According to BEEF-vdW, a sheet of UNI [P4/nmm, #129] (layer count 1) has a heat of formation of -1.45 eV atom⁻¹.
At the PBEsol level, MgPbSnSe₃ [P3m1, #156] shows a heat of formation of -0.71 eV atom⁻¹.
At the vdW-DF-C09 level, BaCaZnAs₂ [Cmc2₁, #36] (remark: doubtful: it includes the strain energy of another functional's geometry) shows a heat of formation of -1.10 eV atom⁻¹.
According to PBEsol, Ba₆Zn₂HgIn₃ [Immm, #71] has a heat of formation of -0.36 eV atom⁻¹.
At the r2SCAN level, IrRhSn [Pnma] shows a heat of formation of -0.17 eV atom⁻¹.
At the PBEsol level, Ta₃W₂Mo [P4/mmm, #123] shows a heat of formation of -0.13 eV atom⁻¹.
According to N12, Pb5SSe4 [I4/m] (remark: doubtful: it includes the strain energy of another functional's geometry) has a heat of formation of -0.46 eV atom⁻¹.
According to HSE06, TiMo₂NbSe₈ [Pmm2, #25] (remark: doubtful: it includes the strain energy of another functional's geometry) has a heat of formation of -0.86 eV atom⁻¹.
At the LDA level, SrHfO₃ [Ima2, #46] (remark: doubtful: it includes the strain energy of another functional's geometry) shows a heat of formation of -3.61 eV atom⁻¹. Measurements on SrHfO3 (Pnma) find a formation enthalpy of -426.26 kcal/mol, or -3.6969 eV/atom (298 K).
At the TM level, CaCuBi [P4/nmm] (remark: doubtful: it includes the strain energy of another functional's geometry) shows a heat of formation of -0.46 eV atom⁻¹.
At the BEEF-vdW level, Sr8Te3SeH8 [C2/m] (remark: doubtful: it includes the strain energy of another functional's geometry) shows a heat of formation of -1.07 eV atom⁻¹.
At the r²SCAN+rVV10 level, Sc₆NiGa₅ [Cmmm, #65] (remark: doubtful: it includes the strain energy of another functional's geometry) shows a heat of formation of -0.63 eV atom⁻¹.